Computed values

| crystal | space group | functional | remark | result |
|---|---|---|---|---|
| orthorhombic Pb3SnS4 | Pmma | PBEsol | doubtful: the cells may differ in a second way, such as a distortion that only some of them made, so their differences needn't come from the stated change | total-energy difference E − E(ordered Pmn21) 1.550 meV atom⁻¹ |
| tetragonal Fe6TlGe | P4/mmm | WC | - | total magnetic moment per atom 1.7 μ_B/atom |